{"formula": "CaH2O2", "sg": "P-3m1", "xc": "revPBE+D3(BJ)", "calculated direct band gap [eV]": 4.631}
{"formula": "TiNb3Li4", "sg": "Im-3m", "xc": "DFT (PBE)", "remark": "doubtful: it includes the strain energy of another functional's geometry", "alloy formation enthalpy from the Pm-3m parent compounds NbLi and TiLi [meV atom⁻¹]": -13.39}
{"formula": "MoSiC2", "sg": "P-4m2", "xc": "r2SCAN meta-GGA", "a [Å]": 3.131, "lattice parameter c [Å]": 4.795}
{"formula": "ordered Hf0.5Zr0.5N", "sg": "P-6m2", "xc": "DFT (PBE)", "average volume per atom [Å³/atom]": 11.9}
{"formula": "ordered Mg0.5Zn0.5O", "sg": "R-3m", "case": "neutral vacancy on the magnesium sublattice, 32 atoms per supercell", "xc": "r2SCAN+D3(BJ)", "total magnetic moment per cell [μ_B]": 2, "maximum local spin moment [μ_B]": 0.202}
{"formula": "ZrWN2", "sg": "P-6m2", "xc": "DFT (PBEsol)", "D(E) averaged from about 0.2 eV below to about 0.2 eV above EF [states/eV per atom]": 0.391, "mean Fermi velocity ⟨vF⟩ [10⁵ m/s]": 6.048}
{"formula": "HfTaNbC3", "sg": "P-3m1", "xc": "DFT-LDA", "D(E) averaged from about 0.4 eV below to about 0.4 eV above EF [states/eV per atom]": 0.279}
{"formula": "Sn2PbSi", "sg": "P21/m", "case": "(010) surface, 8.9 Å film", "xc": "DFT (PBEsol)", "E_surf [J m⁻²]": 0.57}
{"formula": "marcasite FeS2", "sg": "Pnnm", "case": "Br substituting for S, under +2% of biaxial strain in the (001) plane, 1 in 16", "xc": "DFT (PBE)", "total magnetic moment per cell [μ_B]": 1, "maximum local spin moment [μ_B]": 0.210}
{"formula": "LiOH", "sg": "P4/nmm", "case": "2D form, layer count 1", "xc": "HSE06+D4", "calculated band gap [eV]": 5.45}
{"formula": "Rh2Al5", "sg": "P6_3/mmc", "xc": "revPBE", "D(E) averaged from about 0.4 eV below to about 0.4 eV above EF [states/eV per atom]": 0.172}
{"formula": "PtPb4", "sg": "Ccce", "case": "(001) surface plane, film 10.0 angstroms in thickness", "xc": "DFT (PBE)", "remark": "doubtful: it includes the strain energy of another functional's geometry", "E_surf [J m⁻²]": 0.48}